When Li3Ge [Fm-3m] (wavelength: 633, thickness: 10) is calculated with PBEsol, from the optical spectrum, the plasma frequency of the Drude term is 5.96 eV.
When Nb2B3 [Cmcm] is calculated with r²SCAN, from the optical spectrum, the plasma frequency of the Drude term is 5.66 eV.
When ZrCuSi [P63/mmc] (wavelength: 633, thickness: 10) is calculated with PBEsol, from the optical spectrum, the plasma frequency of the Drude term is 4.30 eV.
When Pt4Ge [Cmmm] (wavelength: 800, thickness: 10) is calculated with PBEsol, from the optical spectrum, the plasma frequency of the Drude term is 6.67 eV.
We ran r²SCAN+rVV10, from the optical spectrum on CsMo3S3 [P63/m] (wavelength: 633, thickness: 10) and found that its plasma frequency of the Drude term is 1.77 eV.
We ran PBEsol, from the optical spectrum on CaZnC3 [P6/mmm] (wavelength: 532, thickness: 10) and found that its plasma frequency of the Drude term is 4.41 eV.
When ScPdGa [Pnma] is calculated with r²SCAN, from the optical spectrum, the plasma frequency of the Drude term is 4.65 eV.
We ran r²SCAN, from the optical spectrum on NiAs-type IrSn and found that its plasma frequency of the Drude term is 6.45 eV.
We ran r²SCAN, from the optical spectrum on Ta8Nb [I4/mmm] and found that its plasma frequency of the Drude term is 8.09 eV.
We ran r²SCAN, from the optical spectrum on Li5H3 [P-3m1] and found that its plasma frequency of the Drude term is 3.95 eV.
When ScAlB4 [P6/mmm] (wavelength: 555, thickness: 10) is calculated with PBEsol, from the optical spectrum, the plasma frequency of the Drude term is 5.74 eV.
When Li15Cu8Sn6 [R-3m] is calculated with r²SCAN, from the optical spectrum, the plasma frequency of the Drude term is 5.16 eV.
When YBiTe [P4/nmm] is calculated with r²SCAN, from the optical spectrum, the plasma frequency of the Drude term is 4.53 eV.
When Li8Hg [P-31m] is calculated with r²SCAN, from the optical spectrum, the plasma frequency of the Drude term is 5.16 eV.
We ran r²SCAN, from the optical spectrum on SnBiPo [P4/nmm] (wavelength: 250, thickness: 10) and found that its plasma frequency of the Drude term is 6.63 eV.
When LaPdSi3 [I4mm] is calculated with r²SCAN, from the optical spectrum, the plasma frequency of the Drude term is 4.76 eV.
We ran r²SCAN, from the optical spectrum on MgTaN2 [P63/mmc] and found that its plasma frequency of the Drude term is 3.61 eV.
We ran r²SCAN, from the optical spectrum on Sr4NiAu [Pmc21] and found that its plasma frequency of the Drude term is 2.16 eV.
When PbZn2S2 [P3m1] (wavelength: 555, thickness: 200) is calculated with PBEsol, from the optical spectrum, the plasma frequency of the Drude term is 2.50 eV.
We ran r²SCAN, from the optical spectrum on Na4Bi2Te [I4/mmm] and found that its plasma frequency of the Drude term is 5.22 eV.
When ScPtSn [F-43m] (wavelength: 633, thickness: 10) is calculated with PBEsol, from the optical spectrum, the plasma frequency of the Drude term is 4.15 eV.
We ran PBEsol, from the optical spectrum on CaGaSn [P63/mmc] (wavelength: 300, thickness: 10) and found that its plasma frequency of the Drude term is 2.01 eV.
When Heusler LiNi2Ge is calculated with r²SCAN, from the optical spectrum, the plasma frequency of the Drude term is 6.51 eV.
When LuRh2In [Fm-3m] is calculated with r²SCAN+rVV10, from the optical spectrum, the plasma frequency of the Drude term is 3.28 eV.
When Mg2TiPd3 [P-3m1] (wavelength: 633, thickness: 10) is calculated with PBEsol, from the optical spectrum, the plasma frequency of the Drude term is 4.66 eV.
When BaPdBi2 [P4/nmm] is calculated with r²SCAN+rVV10, from the optical spectrum, the plasma frequency of the Drude term is 4.64 eV.
We ran r²SCAN, from the optical spectrum on CsPt2P2 [I4/mmm] and found that its plasma frequency of the Drude term is 5.07 eV.
When CaZn2 [P63/mmc] is calculated with r²SCAN, from the optical spectrum, the plasma frequency of the Drude term is 4.66 eV.
When CsHfS2 [R-3m] (wavelength: 633, thickness: 10) is calculated with PBE, from the optical spectrum, the plasma frequency of the Drude term is 3.65 eV.
We ran PBEsol, from the optical spectrum on LiMgIrGe [F-43m] (wavelength: 532, thickness: 10) and found that its plasma frequency of the Drude term is 6.52 eV.
We ran r²SCAN, from the optical spectrum on CaLuC4 [C2/m] and found that its plasma frequency of the Drude term is 4.02 eV.
When Pd5In4Ga [P4/mmm] is calculated with r²SCAN, from the optical spectrum, the plasma frequency of the Drude term is 7.24 eV.